Q: What does CCSD(T)//PBE0-D3(BJ) give for the gas-phase reaction PdMe2(tmeda) → PdMe(tmeda) + Me (tmeda: tetramethylethylenediamine) (remark: not checked against measurements)?
A: The bond dissociation enthalpy at 298 K is 271.0 kJ/mol.

Task: estimate the HSE06 on r2SCAN geometries result for an O atom (bonded to 1 In, 1 Ga and 2 Zn; 3.21 Å from the defect) at interstitial H (charge +1; as a hydroxyl; nearest metals Ga at 2.4 Å, Zn at 2.5 Å, Zn at 2.7 Å, Zn at 2.8 Å and Ga at 3.0 Å) in amorphous InGaZnO4 (remark: such values missed their lab check; a learned potential made the glass).
Answer: quadrupole coupling C_Q of ¹⁷O -3.33 MHz

Task: estimate the r2SCAN+rVV10 result for a free-standing (011) film of 8 cation layers cut from polar orthorhombic (Pca21) Hf0.5Zr0.5O2 (polar axis c, Hf and Zr in alternate planes, with 3 H2O taken up on each face per 37 Å² cell) (remark: not checked against measurements; includes the effect of the field from its faces' net charge).
Answer: excess stress per face along the cell's 5.25 Å edge (positive if tensile) -1.46 N/m, excess stress per face perpendicular to the cell's 5.25 Å edge (positive if tensile) -1.92 N/m and magnitude of the shear excess stress per face along the cell's 5.25 Å edge 0.18 N/m

Task: estimate the optB88-vdW//rev-vdW-DF2 result for the bromine adatom layer on (010)-oriented ScSi with Sc/Si surface termination (axes chosen so that c < a < b) (1.16 nm² cell) (remark: not checked against measurements; the program warned about an electronic state).
Answer: mean formation energy per adsorbate (7.7 per nm², against Br2(g)) -2.60 eV and mean formation energy per adsorbate (8.6 per nm², against Br2(g)) -2.41 eV